Simulation summary

Formula & Space group & Functional & Result \\
\hline
K2LuIrO6 & Fm-3m & DFT-HSE06 & largest magnitude of the magnetisation integrated over one Ir-centred atomic sphere 0.79 μB \\
MgCoSn4 & I4/mcm & DFT-r2SCAN & cell volume per atom 21.7 A^3/atom \\